{"formula": "zircon-type hafnium silicate", "case": "Sn_{Hf} defect, lowest-energy configuration for each charge state", "xc": "DD-r²SCAN", "remark": "not checked against measurements", "relaxation volume (charge state -2, electron reservoir at the VBM) [Å3]": 18.3, "relaxation volume in charge state -2 with the Fermi level at the conduction band minimum [Å3]": 10.5, "slope of defect formation energy vs. (001) biaxial tensile strain, charge state -2, Fermi level at VBM [meV/%]": -367, "dE^f/dε under [100] uniaxial tension, charge state -2, EF = EV [meV/%]": -174}
{"formula": "alpha-alumina", "case": "Ru_{i} defect, lowest-energy configuration for each charge state", "xc": "DD-r²SCAN", "remark": "not checked against measurements", "relaxation volume (charge state +3, electron reservoir at the VBM) [Å3]": 18.6, "relaxation volume in charge state +3 with the Fermi level at the conduction band minimum [Å3]": 42.7}
{"formula": "B31 nickel monosilicide", "case": "Zr_{Ni} defect", "xc": "PBEsol", "remark": "not checked against measurements", "relaxation volume ΔV_rel [Å3]": 15.4, "biaxial strain coefficient of the formation energy, (001) plane, tensile strain positive [meV/%]": -155, "formation energy change per unit tensile strain under [100] uniaxial stress [meV/%]": -51}
{"formula": "monoclinic ZrO2", "sg": "P21/c", "case": "Nb on Zr's site next to a vacancy of Zr, in the lowest form on its migration path", "xc": "r2SCAN", "remark": "a rival form or path lies close; not checked against measurements", "relaxation volume (charge state -3, electron reservoir at the VBM) [Å3]": 4.1, "relaxation volume in charge state -3 with the Fermi level at the conduction band minimum [Å3]": 3.7}
{"formula": "baddeleyite-type hafnium oxide", "case": "F_{O}–N_{O} pair, lowest-energy configuration for each charge state", "xc": "DD-r²SCAN", "remark": "not checked against measurements", "relaxation volume in charge state 0 [Å3]": 2.3, "slope of the defect formation energy versus biaxial strain in the (001) plane (tensile positive) for charge state 0 [meV/%]": -34, "formation energy change per unit tensile strain under [100] uniaxial stress, defect charge 0 [meV/%]": -28}
{"formula": "theta-tantalum nitride", "case": "Sn_{Ta} defect", "xc": "PBEsol", "remark": "a doubtful electronic state; not checked against measurements", "relaxation volume ΔV_rel [Å3]": 4.5, "biaxial strain coefficient of the formation energy, (001) plane, tensile strain positive [meV/%]": -84, "formation energy change per unit tensile strain under [100] uniaxial stress [meV/%]": -30}
{"formula": "silicon-I", "case": "Zn_{Si}–O_{i} pair, lowest-energy configuration for each charge state", "xc": "DD-r²SCAN", "relaxation volume in charge state 0 [Å3]": 6.3, "min. slope of formation energy vs. (001) biaxial tensile strain across orientational variants of the defect, charge 0 [meV/%]": -119, "(dE_f/dε_∥)_max over orientations, (001) biaxial strain, tension positive, q = 0 [meV/%]": 92, "minimum ∂E_form/∂ε over orientations, uniaxial tension along [110] with lateral relaxation, charge state 0 [meV/%]": -73, "dE_f/dε for uniaxial stress ∥ [110] (ε > 0 in tension, q = 0, max. over orientations) [meV/%]": 159}
{"formula": "cubic boron arsenide", "case": "F_{i} defect, lowest-energy structure on the migration pathway", "xc": "r2SCAN", "remark": "a rival form or path lies close; not checked against measurements", "relaxation volume (charge state -1, electron reservoir at the VBM) [Å3]": 10.6, "relaxation volume in charge state -1 with the Fermi level at the conduction band minimum [Å3]": 11.7}
{"formula": "B2 nickel monoaluminide", "sg": "#221", "case": "Sb_{Al} defect", "xc": "PBEsol", "remark": "not checked against measurements", "relaxation volume ΔV_rel [Å3]": 7.7, "biaxial strain coefficient of the formation energy, (001) plane, tensile strain positive [meV/%]": -58, "formation energy change per unit tensile strain under [100] uniaxial stress [meV/%]": -17}
{"formula": "wurtzite GaN", "sg": "P63mc", "case": "Ag on Ga's site, in its lowest form at each charge", "xc": "r2SCAN", "remark": "not checked against measurements", "relaxation volume in charge state 0 [Å3]": 7.2, "slope of the defect formation energy versus biaxial strain in the (001) plane (tensile positive) for charge state 0 [meV/%]": -81, "minimum ∂E_form/∂ε over orientations, uniaxial tension along [100] with lateral relaxation, charge state 0 [meV/%]": -28, "dE_f/dε for uniaxial stress ∥ [100] (ε > 0 in tension, q = 0, max. over orientations) [meV/%]": -26}
{"formula": "C", "sg": "Fd-3m", "case": "Li on C's site, in its lowest form at each charge", "xc": "r2SCAN", "relaxation volume (charge state -1, electron reservoir at the VBM) [Å3]": 5.6, "relaxation volume in charge state -1 with the Fermi level at the conduction band minimum [Å3]": 4.8, "min. slope of formation energy vs. (001) biaxial tensile strain across orientational variants of the defect, q = -1, EF = VBM [meV/%]": -318, "maximum dE_f/dε over defect orientations for biaxial tensile strain in the (001) plane, q = -1, EF at the VBM [meV/%]": -261, "strain sensitivity of the defect formation energy under [110] uniaxial tensile stress, signed minimum over orientations (q = -1, Fermi level at VBM) [meV/%]": -220, "formation energy change per unit tensile strain under [110] uniaxial stress, highest value over orientations, q = -1, EF at the valence band maximum [meV/%]": -93}
{"formula": "Cu3Al", "sg": "Pmmn", "case": "Cu on Al's site, with the a axis shorter than b", "xc": "r2SCAN", "Ω_rel (supercell size: 128 sites) [Å3]": -2.4, "Q_Bader(Cu), antisite [e]": 0.01}
{"formula": "cubic gallium arsenide", "case": "V_{As} defect, lowest-energy configuration for each charge state", "xc": "r2SCAN", "relaxation volume (charge state -1, electron reservoir at the VBM) [Å3]": -25.3, "relaxation volume in charge state -1 with the Fermi level at the conduction band minimum [Å3]": -43.1, "min. slope of formation energy vs. (001) biaxial tensile strain across orientational variants of the defect, q = -1, EF = VBM [meV/%]": 44, "maximum dE_f/dε over defect orientations for biaxial tensile strain in the (001) plane, q = -1, EF at the VBM [meV/%]": 306, "strain sensitivity of the defect formation energy under [110] uniaxial tensile stress, signed minimum over orientations (q = -1, Fermi level at VBM) [meV/%]": 22, "formation energy change per unit tensile strain under [110] uniaxial stress, highest value over orientations, q = -1, EF at the valence band maximum [meV/%]": 150}
{"formula": "C54-titanium disilicide", "case": "Ru_{Ti} defect", "xc": "RPBE", "remark": "not checked against measurements", "relaxation volume ΔV_rel [Å3]": -5.8, "biaxial strain coefficient of the formation energy, (001) plane, tensile strain positive [meV/%]": 82, "formation energy change per unit tensile strain under [100] uniaxial stress [meV/%]": 46}
{"formula": "NiAl3", "sg": "#62", "case": "Ni_{Al} defect, 8d Wyckoff site of Al", "xc": "r2SCAN", "Ω_rel (supercell size: 192 sites) [Å3]": -5.2, "nearest defect atom–Ni distance [Å]": 2.50, "Δr(Ni), displacement of the defect atom from the site centre [Å]": 0.13, "Bader charge of the Ni defect atom [e]": -1.07}
{"formula": "wurtzite aluminum nitride", "sg": "#186", "case": "Ni_{i} defect, lowest-energy structure on the migration pathway", "xc": "PBEsol", "remark": "not checked against measurements", "relaxation volume in charge state 0 [Å3]": 10.7}
{"formula": "4H-silicon carbide", "case": "F_{C} defect, lowest-energy configuration for each charge state", "xc": "HSE06", "remark": "not checked against measurements", "relaxation volume (charge state +1, electron reservoir at the VBM) [Å3]": 4.4, "relaxation volume in charge state +1 with the Fermi level at the conduction band minimum [Å3]": 4.8, "slope of defect formation energy vs. (001) biaxial tensile strain, charge state +1, Fermi level at VBM [meV/%]": -97, "strain sensitivity of the defect formation energy under [100] uniaxial tensile stress, signed minimum over orientations (q = +1, Fermi level at VBM) [meV/%]": -99, "formation energy change per unit tensile strain under [100] uniaxial stress, highest value over orientations, q = +1, EF at the valence band maximum [meV/%]": 81}
{"formula": "wurtzite ZnO", "sg": "P63mc", "case": "interstitial C, in the lowest form on its migration path", "xc": "r2SCAN", "remark": "a rival form or path lies close; not checked against measurements", "relaxation volume (charge state +4, electron reservoir at the VBM) [Å3]": 38.9, "relaxation volume in charge state +4 with the Fermi level at the conduction band minimum [Å3]": 45.5}
{"formula": "MgO", "sg": "Fm-3m", "case": "C on O's site, in its lowest form at each charge", "xc": "HSE06", "remark": "not checked against measurements", "relaxation volume in charge state 0 [Å3]": 6.8}
{"formula": "bixbyite indium oxide", "sg": "#206", "case": "O_{i}–O_{i} pair, lowest-energy configuration for each charge state", "xc": "HSEsol", "remark": "not checked against measurements", "relaxation volume (charge state -2, electron reservoir at the VBM) [Å3]": 17.1, "relaxation volume in charge state -2 with the Fermi level at the conduction band minimum [Å3]": 6.0, "min. slope of formation energy vs. (001) biaxial tensile strain across orientational variants of the defect, q = -2, EF = VBM [meV/%]": -209, "maximum dE_f/dε over defect orientations for biaxial tensile strain in the (001) plane, q = -2, EF at the VBM [meV/%]": -171, "strain sensitivity of the defect formation energy under [110] uniaxial tensile stress, signed minimum over orientations (q = -2, Fermi level at VBM) [meV/%]": -82, "formation energy change per unit tensile strain under [110] uniaxial stress, highest value over orientations, q = -2, EF at the valence band maximum [meV/%]": -34}
{"formula": "diamond-cubic germanium", "sg": "#227", "case": "Te_{Ge}–V_{Ge} pair, lowest-energy structure on the migration pathway", "xc": "PBEsol", "remark": "the same calculation in r2SCAN missed its lab check", "relaxation volume (charge state -2, electron reservoir at the VBM) [Å3]": -9.9, "relaxation volume in charge state -2 with the Fermi level at the conduction band minimum [Å3]": -24.1}
{"formula": "Ru", "sg": "Fm-3m", "case": "Ge on Ru's site at the intrinsic stacking fault on (111)", "xc": "r²SCAN (VASP)", "relaxation volume far from the fault [Å3]": 1.4}
{"formula": "alpha-titanium", "case": "S_{Ti} defect", "xc": "PBEsol", "remark": "this method missed its lab check", "relaxation volume ΔV_rel [Å3]": -7.6, "biaxial strain coefficient of the formation energy, (001) plane, tensile strain positive [meV/%]": -11, "minimum ∂E_form/∂ε over orientations, uniaxial tension along [100] with lateral relaxation [meV/%]": -80, "rate of change of the formation energy with uniaxial-stress tensile strain along [100], highest value over orientations [meV/%]": 151}
{"formula": "niobium (Nb)", "sg": "#229", "case": "Ir_{Nb} defect", "xc": "r2SCAN", "Ω_rel (supercell size: 216 sites) [Å3]": -5.8, "nearest defect atom–Nb distance [Å]": 2.82, "Bader charge of the Ir defect atom [e]": -1.97}